| Formula | Case | Method | Remark | Result |
|---|---|---|---|---|
| C vacancy near the SiO$_{2}$/4H-SiC interface, with SiO$_{2}$ on both polar faces | in 4H-SiC at a depth of 1.3 Å from its Si-face (0001) interface with SiO$_{2}$ (no. 1), 4 Si in the site's first shell | HISS | one site in one model; includes a wider rearrangement of the stack; the same calculation in HSE06 missed its lab check | U_eff (q = -1) -0.34 eV |
| O_i near the a-SiO$_{2}$/a-InGaZnO$_{4}$ interface | 1.6 Å from interface 2 in a-SiO$_{2}$, bonded to 2 O for q = +2 and to 2 Si for q = -2 | HSE06 | one site in one model; not converged with the cell's size; its depth differs with its charge; this method missed its lab check | U_eff (q = +1) 0.22 eV |
| near-interface N dangling bond with mixed back bonds (two Si, one Ga) for Si$_{3}$N$_{4}$ on polar-oriented GaN | Ga-face (0001) GaN/a-Si$_{3}$N$_{4}$ interface 1, 1.1 Å into the Si$_{3}$N$_{4}$ | HSE06 | one site in one model; this method missed its lab check | U_eff (q = 0) 0.25 eV |
| interstitial O in amorphous In-Zn oxide (In:Zn = 1:1) | at a site where it rests at charge 0 as a peroxide ion, with O bonded to In at 2.16 Å, In at 2.16 Å, and O bonded to Zn at 2.01 Å, In at 2.23 Å | r2SCAN | a learned potential made the glass; not checked against measurements, and a related check on crystals missed; a single hole may be bound too weakly; one site in one model | effective U of the defect -0.30 eV |
| nitrogen substituting for oxygen in amorphous InGaZnO$_{4}$ generated with a cooling rate of 3 K/ps | O site coordinated by one Ga (1.85 Å), one Zn (1.96 Å) and two In (2.16, 2.38 Å) in the pristine host | r2SCAN | a learned potential made the glass; not checked against measurements, and a related check on crystals missed; a single hole may be bound too weakly; one site in one model | effective U of the defect -0.16 eV |
| near-interfacial V_O in an amorphous Al$_{2}$O$_{3}$/SiO$_{2}$ bilayer, both layers amorphous | 5.2 Å deep in the a-Al$_{2}$O$_{3}$ layer measured from interface 1, bonded to 4 Al | HISS | one site in one model; a nearby site is lower; a lower state of another sort isn't counted; includes a wider rearrangement of the stack; not converged with the cell's size; a lower structure may be missing; the same calculation in HSE06 missed its lab check | U_eff (q = +1) -1.01 eV |
| V_Si near the fully strained Si$_{0.5}$Ge$_{0.5}$/Si(001) heterointerface | 3.4 Å from interface 1 into the Si, bonded to 4 Si atoms | TASK | one site in one model; the same calculation in HSE06 missed its lab check | U_eff (q = +1) 0.11 eV |
| Si dangling bond backed by three Si atoms near the interface of SiO$_{2}$ on Si$_{0.75}$Ge$_{0.25}$(001) under strain to Si | in the Si$_{0.75}$Ge$_{0.25}$, 0.8 Å away from interface 2 | TASK | one site in one model; the same calculation in HSE06 failed its lab check on Si and SiC | U_eff (q = 0) 1.11 eV |
| N on O's site in amorphous Ga-Zn oxide (Ga:Zn = 1:5) | at an O site originally bonded to Ga at 1.82 Å, Zn at 1.96 Å, Zn at 2.02 Å, Zn at 2.38 Å | DD-PBE0 | a learned potential made the glass; not checked against measurements, and a related check on crystals missed; a single hole may be bound too weakly; one site in one model | effective U of the defect 0.37 eV |
| interstitial H near the interfaces of the HfO$_{2}$/SiO$_{2}$/Si(110) structure | 0.1 Å into the amorphous SiO2 from interface 3, the second interface of SiO2 with HfO2, bonded to 1 O at charge +1, bonded to 2 Hf at charge -1 | TASK | one site in one model; the same calculation in HSE06 missed its lab check | U_eff (q = 0) -2.85 eV |
| peroxide-type STH defect (q = +2) in a-In$_{2}$O$_{3}$ | within a few angstroms of a valence-band-edge oxygen atom, originally with indium neighbors at 2.14, 2.21, 2.31 and 2.31 Å | HSE06 (relaxed in HSE06) | a learned potential made the glass; not checked against measurements, and a related check on crystals missed; one site in one model | effective U of the defect -0.36 eV |
| near-interfacial V_O in an amorphous Al$_{2}$O$_{3}$/InGaZn$_{4}$O$_{7}$ bilayer, both layers amorphous | d = 0.7 Å from interface 1 into a-Al$_{2}$O$_{3}$, first shell 2 Al / 1 Zn | TASK | one site in one model; includes a wider rearrangement of the stack; not converged with the cell's size; a lower structure may be missing; the same calculation in HSE06 missed its lab check | U_eff (q = +1) -1.28 eV |